Calculated properties

compound; symmetry; case; method; volume [Å^3/atom]
C3Nb2Ta2; No. 166; -; DFT (r2SCAN); 12.4
Cs20Bi16N; Pm; no spin; r²SCAN+rVV10; 46.1